Task: estimate the r2SCAN result for TiPd₂Zn₂In (P-3m1, trigonal).
Answer: states at the Fermi level 0.68 per eV per atom

Task: estimate the r²SCAN+U result for Sr₃Fe₂IrO₉ (C2/m, monoclinic).
Answer: energy above hull 0.0 meV/atom, density 6.45 g/cm³ and formation energy with spin-orbit coupling -2.208 eV/atom

Task: estimate the r²SCAN with spin–orbit coupling result for C₅H₃BrO₂ (Pna2₁, orthorhombic).
Answer: valence spin splitting 0.00 meV and conduction spin splitting 0.00 meV

Q: What does r2SCAN give for La3MgZn (Cmcm)?
A: The formation energy is -0.15 eV/atom.

Q: What does r2SCAN give for Y₃PtGa₅ (P-62m, hexagonal)?
A: The interband ε2 (0.5 eV) is 23, the interband ε2 (0.75 eV) is 24, the interband ε2 (1 eV) is 24, the interband ε2 (1.25 eV) is 20, the interband ε2 (1.5 eV) is 21 and the interband ε2 (2 eV) is 32.

Task: estimate the r2SCAN result for Ca₂PtIn₃ (P6₃/mmc, hexagonal).
Answer: electrons per atom (filled shells, Pt 5d) 9.1, band centre from the Fermi level (filled shells, Pt 5d) -3.18 eV, electrons per atom (filled shells, In 5s) 1.2, band centre from the Fermi level (filled shells, In 5s) -5.93 eV, electrons per atom (filled shells, In 5p) 2.6 and band centre from the Fermi level (filled shells, In 5p) -2.84 eV

Q: What does r2SCAN give for V₅Cr₄Rh (P4/mmm, tetragonal)?
A: The volume is 12.8 Å³/atom.

Task: estimate the GW (G0W0@r²SCAN) result for Sr₂Fe₂OS₂F₂ (I4/mmm, tetragonal).
Answer: calculated least direct gap 1.42 eV, calculated band gap with spin-orbit coupling 1.41 eV, quasiparticle weight at valence top 0.62 and quasiparticle weight at conduction bottom 0.66

Task: estimate the r²SCAN+rVV10 result for Sr₆Te₃SeS₂ (C2/m, monoclinic).
Answer: mean Bader charge (Sr) 1.50 e, mean Bader charge (Te) -1.46 e, mean Bader charge (Se) -1.51 e and mean Bader charge (S) -1.55 e

Q: What does r2SCAN give for BiOs₂O₆ (C2/c, monoclinic)?
A: The net magnetic moment is 0.00 μB/atom.

Q: What does r2SCAN give for La₄Co₃Ga₁₆ (P4/mmm, tetragonal)?
A: The plasma frequency is 2.44 eV, the rms Fermi velocity is 4.76 ×10⁵ m/s, the resistivity times mean free path is 41.3 ×10⁻¹⁶ Ω m², the lowest plasma frequency is 1.44 eV, the highest plasma frequency is 2.81 eV and the resistivity times mean free path along best axis is 31.8 ×10⁻¹⁶ Ω m².

Q: What does r2SCAN give for Zr₆CoAu₂ (P-62m, hexagonal) (remark: metallic, and in good metals electrons carry most of the heat)?
A: The bulk over shear modulus is 4.55, the longitudinal sound speed is 4.17 km/s, the transverse sound speed is 1.72 km/s, the mean sound speed is 1.94 km/s, the Debye temperature is 213 K and the minimum lattice thermal conductivity is 0.57 W/(m K).

Task: estimate the r²SCAN+rVV10 result for C14H9F5N2O2 (P21).
Answer: electron density of states mass 14 m_e, effective density of conduction states at 300 K 1.3e+21 per cm³, distance to the next conduction band 0.00 eV, hole mass 15 m_e, hole density of states mass 15 m_e and effective density of valence states at 300 K 1.4e+21 per cm³

Q: What does r²SCAN+rVV10 give for I-Cu₂MoS₄ (I-42m, tetragonal)?
A: The energy above hull is 69 meV/atom, the cohesive energy is 4.32 eV/atom and the density is 4.02 g/cm³.

Task: estimate the r²SCAN+rVV10 result for VSbSe (C2/m, monoclinic).
Answer: largest spin moment within a sphere 1.48 μB

Task: estimate the r2SCAN result for inverse Heusler Mn₂CoSi (F-43m, cubic).
Answer: states at the Fermi level per eV per atom of its element (Mn 3d) 0.70, states at the Fermi level per eV per atom of its element (Co 3d) 0.18 and states at the Fermi level per eV per atom of its element (Si 3p) 0.13

Task: estimate the r²SCAN+U result for Cs₂U₃PuO₁₂ (R-3m, rhombohedral).
Answer: electrons per atom (filled shells, Cs 5p) 6.0, band centre from the valence band top (filled shells, Cs 5p) -7.49 eV, electrons per atom (filled shells, U 6d) 1.7, band centre from the valence band top (filled shells, U 6d) -3.71 eV, electrons per atom (filled shells, U 5f) 2.4 and band centre from the valence band top (filled shells, U 5f) -2.41 eV

Task: estimate the HSE06 result for BaP2TeO8 (C2/m).
Answer: calculated least direct gap 4.28 eV, calculated band gap with spin-orbit coupling 4.08 eV and calculated least direct gap with spin-orbit coupling 4.15 eV

Q: What does r²SCAN+rVV10 give for Cs4Pm3TmS8 (R-3m)?
A: The electron mass (in the ab plane) is 0.49 m_e and the electron mass (along c) is 0.62 m_e.

Task: estimate the r²SCAN+rVV10 result for C12H9Cl2N5OZn2 (C2/c).
Answer: bulk over shear modulus 2.70, longitudinal sound speed 4.01 km/s, transverse sound speed 1.99 km/s, mean sound speed 2.24 km/s, Debye temperature 296 K and minimum lattice thermal conductivity 0.88 W/(m K)

Task: estimate the r2SCAN result for NaZn(CO₃)(OH) (Pc, monoclinic).
Answer: field gradient Vzz (Na) 0.81 ×10²¹ V/m², field gradient's asymmetry (Na) 0.75, quadrupole coupling size (Na) 2.03 MHz, highest NQR line (Na) 1.10 MHz, field gradient Vzz (Zn) 5.53 ×10²¹ V/m² and field gradient's asymmetry (Zn) 0.81

Q: What does r2SCAN give for Zr₆FeZn₂ (P-62m, hexagonal)?
A: The shear modulus is 34.1 GPa, the Young's modulus is 91.6 GPa, the Poisson ratio is 0.34, the density is 6.86 g/cm³, the hydrostatic bulk modulus is 96.4 GPa and the universal anisotropy index is 0.21.

Task: estimate the r2SCAN result for MgPt₅P (P4/mmm, tetragonal).
Answer: volume 15.2 Å³/atom

Q: What does r2SCAN give for Li₆Sn₂O₇ (P-1, triclinic)?
A: The calculated least direct gap with spin-orbit coupling is 3.61 eV.